Task: estimate the BLYP result for Pb on the Bi site (PbBi) in Laves phase RbBi2 (1 in 16) (remark: doubtful: it includes the strain energy of another functional's geometry).
Answer: substitution energy 0.2 eV

Q: What does HSE06 give for Fe on the Al site (FeAl) (site 2 of 2) in D022 niobium trialuminide (1 in 27)?
A: The substitution energy is 1.2 eV.

Q: What does PET-MAD-S 1.6 (machine-learned potential) give for Li on the Ga site (LiGa) in Cu6ZnGa (P-6m2) (1 in 6)?
A: The substitution energy is 0.4 eV.

Q: What does r2SCAN give for Mo substituting for Zr (8-fold site) in Zr5Ge4 (P63/mcm) (1 in 20) (remark: doubtful)?
A: The substitution energy is 1.1 eV.